| compound | symmetry | system | theory | result |
|---|---|---|---|---|
| CaAl2Si2-type BaCd2As2 | - | (10-11) surface plane, film thickness 10.6 Å | PET-OMat-S (machine-learned potential) | γ_surf 0.30 J/m2 |
| TiNbC2 | P4/mmm, No. 123 | - | DFT-PBEsol | a-axis length 3.100 Å; length of lattice vector c 4.367 Å; density 6.521 g/cm³; nearest-neighbor distance averaged over all atoms 2.184 Å; average nearest-neighbor distance around C (CN = 6) 2.189 Å |